{"compound": "bare bixbyite In2O3(111)", "system": "reaction HfCl4 → HfCl3* + Cl* (dissociative adsorption), 1.78 nm² cell", "method": "ωB97M-V//r2SCAN+rVV10", "remark": "not checked against measurements; other bonds change too", "energy of adsorption before reaction, with negative values for bound states [eV]": -2.93, "energy of reaction, from isolated reactants to product [eV]": -3.00}
{"compound": "gas-phase dissociative ionization e⁻ + MoCl4(NCMe) → MoCl4 + MeCN⁺ + 2 e⁻", "system": "NCMe: acetonitrile", "method": "B2GP-PLYP-D3(BJ)//ωB97X-D3(BJ)", "remark": "not checked against measurements", "0 K thermochemical threshold energy [eV]": 12.94}